Simulation summary

1. In<sub>5</sub>GaP<sub>5</sub>As (P3m1): PBEsol0 theoretical band gap E<sub>g</sub> 1.5 eV
2. ordered Mg<sub>0.25</sub>Cd<sub>0.75</sub>Te<sub>0.75</sub>S<sub>0.25</sub> (Cm): DFT-HSE06 theoretical band gap E<sub>g</sub> 1.9 eV
3. ordered SiTe<sub>0.5</sub>S<sub>1.5</sub> (C2): DFT-HSE06 theoretical band gap E<sub>g</sub> 3.1 eV
4. GeSi<sub>11</sub> (Pmm2): r2SCAN+rVV10 theoretical band gap E<sub>g</sub> 0.7 eV
5. Ga2SnTe (I-42d): B1WC theoretical band gap E<sub>g</sub> 0.8 eV
6. Pb<sub>2</sub>CdSTe<sub>2</sub> (P-3m1): r2SCAN0 theoretical band gap E<sub>g</sub> 1.5 eV
7. Ca<sub>2</sub>Rh<sub>3</sub>As (R-3m), (0001) in-plane biaxial strain of +1%: DFT-HSE06 theoretical band gap E<sub>g</sub> 0.0 eV
8. RbLiTeO4 (I-4): DD-PBE0 theoretical band gap E<sub>g</sub> 7.3 eV
9. ordered Sn<sub>0.25</sub>Ge<sub>0.75</sub>Se<sub>0.25</sub>Te<sub>0.75</sub> (R3m): PBE0-1/3 theoretical band gap E<sub>g</sub> 1.1 eV
10. Cs<sub>4</sub>InF<sub>5</sub> (I4): DFT-HSE06 theoretical band gap E<sub>g</sub> 4.5 eV
11. CaAuAs (P-6m2), +4.5% axial strain in the [1-100] direction: GW (G0W0 from PBE) theoretical band gap E<sub>g</sub> 0.0 eV
12. lonsdaleite germanium, +1% axial strain in the [1-100] direction: rSCAN theoretical band gap E<sub>g</sub> 0.0 eV